Computed values

Na1 Rb1 S2 Zn1 (space group C2/c) | HSE06 | a-axis lattice constant: 8.184 Å | cell length b: 11.72 Å | length of lattice vector c: 6.471 Å | mass per unit volume: 3.068 g/cm3 | average distance from each atom to its closest neighbor: 2.635 Å | lattice angle β of the conventional cell: 123.9 °
Al4 Ir2 Ni1 Ru1 (space group P4mm) | MACE-MPA-0 (machine-learned potential) (remark: without LO-TO splitting) | highest Γ-point phonon frequency: 389 cm-1
Hf1 Si6 Ta1 V1 (space group P2), Sc_Ta defect, 1 in 4 | vdW-DF2 (remark: doubtful: it includes the strain energy of another functional's geometry) | substitutional energy: 0.19 eV
Au2 Pb4 Sr3 (space group C2/m) | MACE-MPA-0 (machine-learned potential) | formation energy per atom: -0.49 eV per atom
In5P4Sb (space group Cm), (010) surface, 4.2 Å film | r2SCAN+D3(BJ)-ATM | ionization potential: 5.43 eV
Cd1 K1 Sn1 Te4 Tl1(010) (space group I222), 16.8 Å film | HISS | ionization potential: 6.30 eV
Cr23C6 (space group Fm-3m), Be substituting for Cr (12-fold site), 1 in 23 | r2SCAN | a-axis lattice constant: 10.45 Å | average bond length at the dopant site (12 nearest neighbors): 2.497 Å | relative change in volume per atom: -0.864 %
Hf5 Rh4 Ti1 (space group P4/mmm) | PBEsol | wavenumber of the lowest-lying optical phonon at the Brillouin zone centre (negative if imaginary): 41.43 cm-1
Ag2 Ca1 S4 Sn1(100) (space group I4̄2m), 6.1 Å film | optB88-vdW | ionization potential: 5.70 eV
B2 Ni3 Pt2 (space group C2/m) | PET-OMat-S (machine-learned potential) (remark: without LO-TO splitting) | highest Γ-point phonon frequency: 532 cm-1
Ag2In (space group I41/amd) | PET-OMat-S (machine-learned potential) | formation energy per atom: -0.03 eV per atom
Ba3 Fe1 O9 Ta2 (space group P3̄m1) | r2SCAN | formation energy per atom: -3.06 eV per atom
Ta2InSe2S2 (space group Imm2) | TM | density of electronic states g(E) within roughly 0.2 eV on either side of the Fermi level: 0.377 states/eV per atom
Cu1 Ir1 O4 (space group I4₁md) | MACE-MPA-0 (machine-learned potential) | average volume per atom: 10.7 Å³/atom
Pt1 Se3 Ta1 Te1 (space group Cm), free-standing 2D crystal, 4 layers | r2SCAN+D3(BJ) | density of electronic states g(E) within roughly 0.2 eV on either side of the Fermi level: 0.554 states/eV per atom
Cu5 Mg1 O8 (space group I4̄m2) | PBEsol (remark: not the ground state) | density of electronic states g(E) within roughly 0.4 eV on either side of the Fermi level: 0.640 states/eV per atom | spin polarization near E_F: 29.67 % | largest local spin magnetic moment μ_spin: 0.735 Bohr magnetons